First-principles data

GeSi (C2/m, No. 12), (001)-oriented surface, 6.7 Å film, hydrogen-capped by optB88-vdW (remark: doubtful: the cell's symmetry or starting geometry may have kept it from a lower structure) -> calculated direct gap E_g,dir 2.000 eV
Cd₄S₄SeSn₄Te₃ (Fmm2, No. 42) by r2SCAN -> average bond length from Te to its 6 closest atoms 3.059 Å
Sc4SnC2Sb (P-6m2), neutral Sc vacancy (site 1 of 2), 32-atom cell by HSE06 -> density of electronic states g(E) within roughly 0.4 eV on either side of the Fermi level 0.221 states/eV per atom
Ca₂Pb₄Se₃Te₃ (Pmmm, No. 47) by r²SCAN-L (remark: doubtful: it includes the strain energy of another functional's geometry) -> ΔH_f -1.02 eV atom⁻¹